{"formula": "TiGeTe4", "sg": "Cmc21", "case": "ultrathin sheet, 2L", "xc": "rVV10", "effective mass of electrons [m₀]": 0.42}
{"formula": "SrGeF", "sg": "C2/m", "xc": "LDA", "effective mass of electrons [m₀]": 0.06}
{"formula": "Rb2CuAuCl2Br4", "sg": "I4/mmm", "xc": "r²SCAN+SOC", "effective mass of electrons [m₀]": 0.26}
{"formula": "RbKZrCl6", "sg": "I-4", "xc": "WC", "remark": "doubtful", "effective mass of electrons [m₀]": 2.29}